DFT results

We ran LDA (VWN) on CaCuAl in P-6m2 (remark: doubtful: it includes the strain energy of another functional's geometry) and found that its relative energy vs. the P$\bar{6}$2m polymorph is 78.17 meV atom⁻¹.
We ran PET-MAD-S 1.6 (machine-learned potential) on PtAg5 in P4/mmm and found that its relative energy vs. the P$\bar{6}$2m polymorph is 5.47 meV atom⁻¹.
When Ti2Si in I4/mcm is calculated with WC (remark: doubtful: it includes the strain energy of another functional's geometry), the relative energy vs. the P$\bar{6}$2m polymorph is 0.56 meV atom⁻¹.
When TiNbGe in P4/nmm, No. 129 is calculated with LDA (VWN) (remark: doubtful: it includes the strain energy of another functional's geometry), the relative energy vs. the P$\bar{6}$2m polymorph is 45.01 meV atom⁻¹.